Ti(cyclo[CCHCHCHCH]) adsorbed on Si-terminated C54-TiSi2(111); optB88-vdW//rev-vdW-DF2 (remark: the same calculation in rev-vdW-DF2 missed its lab check); formation energy (reference species: Ti(s), CH$_4$(g), H$_2$(g)): 3.93 eV
SiHBr(ads) on TiSi(210) (Si-term., b < c < a); RPBE//rev-vdW-DF2 (remark: the same calculation in rev-vdW-DF2 missed its lab check); formation energy w.r.t. SiH$_4$(g) + HBr(g) + H$_2$(g): -0.91 eV
H* on Ir(111) with 7.8 pre-adsorbed O* per nm², surface cell area 1.03 nm²; RPBE//rev-vdW-DF2 (remark: the same calculation in rev-vdW-DF2 missed its lab check on clean surfaces); formation energy referenced to gas-phase H$_2$: 0.06 eV; ΔE$_{ads}$ relative to the clean surface (positive = weaker adsorption): 0.43 eV
interstitial Cl in amorphous In-Zn oxide (In:Zn = 1:3), at a site where it rests at charge -1 as a chloride ion, with Cl bonded to Zn at 2.37 Å, Zn at 2.56 Å, Zn at 2.73 Å, Zn at 2.74 Å, Zn at 2.79 Å, Zn at 2.84 Å, Fermi level at the conduction band minimum, against ½Cl2; HSE06 (relaxed in HSE06) (remark: a learned potential made the glass; not checked against measurements; one site in one model; includes a lasting rearrangement of the glass); formation energy at charge -1: 0.05 eV
CH$_2$C(O)CHC(C)O(ads) on Ru(10$\bar{1}$1); rev-vdW-DF2 (remark: this method missed its lab check); formation energy w.r.t. CH$_4$(g) + H$_2$O(g) + H$_2$(g): 4.30 eV
CH3C(O)CHC(CH2)O adsorbed on Si-terminated IrSi(011) (axes b < a < c); optB88-vdW//rev-vdW-DF2 (remark: the same calculation in rev-vdW-DF2 missed its lab check); formation energy w.r.t. CH$_4$(g) + H$_2$O(g) + H$_2$(g): 3.55 eV
N$_2$_i molecule in a-In-Ga-Zn-O at an In:Ga:Zn atomic ratio of 2:1:1, cavity-adjacent position occupied in the 0 charge state by molecular N$_2$, both N atoms uncoordinated by metal, ε$_F$ at the CBM, chemical potential taken from N$_2$ gas; DD-PBE0 (remark: a learned potential made the glass; not checked against measurements; without dispersion; one site in one model); formation energy at charge 0: 0.17 eV
CH$_3$C(CH$_2$)(CH$_3$)N adsorbed on the (110) facet of Al$_3$Ta with Al as the terminating layer; r2SCAN+rVV10//rev-vdW-DF2 (remark: the same calculation in rev-vdW-DF2 missed its lab check); formation energy w.r.t. CH$_4$(g) + NH$_3$(g) + H$_2$(g): 2.88 eV
an interstitial O2 molecule in amorphous In-Ga-Zn oxide (In:Ga:Zn = 2:3:1), at a site beside a void where it rests at charge 0 as a triplet O2 molecule, with O bonded to no metal, and O bonded to Zn at 2.21 Å, Fermi level at the conduction band minimum, against O2 gas; HSE06 (relaxed in HSE06) (remark: a learned potential made the glass; not checked against measurements, and a related check on crystals missed; without dispersion; one site in one model; the glass itself moved as HSE06 relaxed it); formation energy at charge -1: 0.60 eV; formation energy at charge -2: 0.04 eV
SiCl2SiCl3 adsorbed on Si-terminated tetragonal WSi2(112); r2SCAN+rVV10//rev-vdW-DF2 (remark: the same calculation in rev-vdW-DF2 missed its lab check; some starts fell apart, so it may be short-lived); formation energy w.r.t. HCl(g) + SiH$_4$(g) + H$_2$(g): -5.57 eV
O-site N in amorphous In-Ga mixed oxide ([In]:[Ga] = 3:1), O site with d(O–Ga) = 1.97 Å and d(O–In) = 2.12, 2.19, 2.32 Å in the defect-free cell, ε$_F$ at CBM, μ = ½E(N$_2$) and ½E(O$_2$); DD-PBE0 (remark: a learned potential made the glass; not checked against measurements, and a related check on crystals missed; one site in one model); formation energy at charge +1: 5.62 eV; formation energy at charge -1: 4.33 eV
CCHCHC on N-precovered Rh(111) (4.0 N/nm²), surface cell area 1.01 nm²; RPBE//rev-vdW-DF2 (remark: the same calculation in rev-vdW-DF2 missed its lab check on clean surfaces); formation energy referenced to gas-phase CH$_4$ and H$_2$: 5.92 eV; ΔE$_{ads}$ relative to the clean surface (positive = weaker adsorption): 0.51 eV